TlTa₆Se₈ (P6̄), neutral vacancy on the thallium sublattice / DFT-r2SCAN / change in total cell magnetization due to one vacancy 0.00 μ_B
MnHfN (P2₁/m), neutral vacancy on the nitrogen sublattice / DFT-r2SCAN / change in total cell magnetization due to one vacancy 0.72 μ_B
Mo₂NiPt₃ (Pmmm), neutral vacancy on the nickel sublattice / DFT-r2SCAN / change in total cell magnetization due to one vacancy 0.00 μ_B
Ni3Ti-type HfPd₃, neutral vacancy on the palladium sublattice / DFT-r2SCAN / change in total cell magnetization due to one vacancy 0.00 μ_B
BaAg (Pnma), neutral vacancy on the barium sublattice / DFT-r2SCAN / change in total cell magnetization due to one vacancy 0.00 μ_B
CaNd₂Os₃Si₉ (Fmm2), neutral vacancy on the neodymium sublattice / DFT-r2SCAN (remark: 4f moments left out) / change in total cell magnetization due to one vacancy 0.00 μ_B
K₆CdAs₂Se (R3̄m), neutral vacancy on the selenium sublattice / r2SCAN+rVV10 / change in total cell magnetization due to one vacancy 0.00 μ_B
CoZr₄(AsO₄)₆ (R3̄), neutral vacancy on the oxygen sublattice / r2SCAN+U / change in total cell magnetization due to one vacancy 0.00 μ_B